| Crystal | Symmetry | System | Functional | Remark | Result | measured |
|---|---|---|---|---|---|---|
| InBi | P4/nmm | Hf substituting for In, 1 in 16 | r2SCAN meta-GGA | doubtful | energy of substitution 0.4 eV | - |
| tetragonal Br4HK5 | I4/mmm, tetragonal | (001) surface, t_film = 16.0 Å | optB88-vdW | doubtful: it includes the strain energy of another functional's geometry | γ_surf 0.3 J m-2 | - |
| orthorhombic Ca2GeIn2Sr | Cmcm, orthorhombic | (010) surface, t_film = 17.5 Å | HISS | - | theoretical energy gap 0.0 eV | - |
| monoclinic MoTa2 | C2/m, monoclinic | - | r2SCAN meta-GGA | - | shortest nearest-neighbor distance 2.749 Å | - |
| orthorhombic AlLaZn | Pnma, orthorhombic | (001) surface, t_film = 11.2 Å | GGA-PBEsol | - | E_vac − EF 3.0 eV | - |
| NaReF6 | Fm-3m | - | r2SCAN meta-GGA | - | density of electronic states g(E) within roughly 0.2 eV on either side of the Fermi level 0.962 states/eV per atom; spin polarization ratio near the Fermi energy 100 %; largest on-site spin moment 1.149 Bohr magnetons | - |
| orthorhombic Ag2GeS2Te | Imm2, orthorhombic | - | HSE06 hybrid DFT | - | enthalpy of formation -0.3 eV atom⁻¹ | - |
| La2Ni2GeSi | P-6m2 | neutral Ni vacancy (next to 3 Ge), 24-atom cell | r2SCAN meta-GGA | - | average outward relaxation of the first-neighbor shell around the defect 0.113 Å; maximum change in position of a host atom 0.113 Å | - |
| triclinic ordered CdS0.2Se0.2Te0.6 | P1, triclinic | In_Cd defect (next to 1 S, 2 Se and 1 Te), 1 of 15 replaced | DFT-LDA | doubtful: it includes the strain energy of another functional's geometry | energy of substitution 0.8 eV | - |
| monoclinic Pb3S2Se | P21/m, monoclinic | (010) surface, t_film = 12.0 Å | r2SCAN meta-GGA | - | VBM depth below vacuum 4.6 eV | - |
| triclinic CoLa4Ni3O10 | P-1, triclinic | - | HSE06 hybrid DFT | - | largest on-site spin moment 1.709 Bohr magnetons | - |
| orthorhombic O3SnSr | Imma, orthorhombic | Ru_Sn defect, 1 of 6 replaced | PBE0 | doubtful | theoretical largest energy gap near the Fermi level 2.607 eV; theoretical HOMO-LUMO energy gap ΔEHL 2.607 eV | undoped O3SnSr (perovskite, Pnma): optical gap 4.06 eV |
| HfZr2SnO8 | P-42m | - | HSE06 hybrid DFT | - | atomic volume 11 A^3/atom | - |
| hexagonal CaGe3V | P63/mmc, hexagonal | (10-10) surface, t_film = 15.9 Å | HISS | - | theoretical energy gap 0.0 eV | - |
| CaTlI3 | P21/m | sheet, 3 layers | rVV10 | - | VBM depth below vacuum 5.9 eV | - |
| HgGa4As4S | R3m | - | GGA-PBEsol | - | bulk modulus 67 GPa | - |